Simulation summary

Nd2AuZnSi2 (neodymium gold zinc silicide) in P-6m2, hexagonal by SevenNet-0 (machine-learned potential) => shear modulus (VRH average) 23.11 GPa, polycrystalline Young's modulus (Hill) 63.43 GPa, elastic constant C11 128.4 GPa, elastic constant C12 81.16 GPa, elastic constant C13 64.33 GPa, elastic constant C33 90.83 GPa